Formula & Space group & Method & Remark & Result \\
\hline
MnCoNi$_{14}$ & Amm2 & MACE-MPA-0 (machine-learned potential) & without LO-TO splitting & highest zone-center phonon frequency 279 cm-1 \\
Ag$_4$AlGa$_3$Te$_8$ & C2 & hybrid DFT (HSE06) & - & mean electron effective mass 0.11 m_e \\